DFT results

GGA-PBEsol gives the band of the torsion of OH bonded to Si (one mode per cell) at the reacting site before the step Hf-O-H* + ZnEt2 → Hf-O-ZnEt* + C2H6 (earlier: HfCl4 binds at O-H and loses Cl as HCl, then H2O replaces the grafted group's Cl with OH, releasing HCl (three times)) on α-cristobalite SiO2(101) with 4.9 single silanols per nm² (1.6 nm² cell) (remark: such values missed their lab check in r2SCAN+rVV10) a harmonic normal-mode frequency of 870 1/cm.
GGA-PBEsol predicts that the band of the rock of CH3 bonded to Al (mixed with the rock of CH3 bonded to Ga; the highest in wavenumber of 4 such; one mode per cell) at the reacting site before the step AlMe2* → AlMe* + Me* (earlier: AlMe3 monomer dissociates at its bond to Me) on a-InGaZnO4, bare surface (supercell cross-section 1.2 nm²) (remark: such values missed their lab check in r2SCAN+rVV10; one small patch, and a learned potential made the glass) has a harmonic normal-mode frequency of 716 1/cm.
GGA-PBEsol predicts that the band of the O-H stretch of hydrogen-bonded OH bonded to Si (2 modes per cell) at the reacting site before the step O-H* + SiMe3(NMe2) → O-SiMe3* + HNMe2 on β-Si3N4(0001) with 6.0 OH and 6.0 NH per nm² (1.5 nm² cell) (remark: such values missed their lab check in r2SCAN+rVV10) has a harmonic freq. (intensity-weighted avg.) of 3273 1/cm.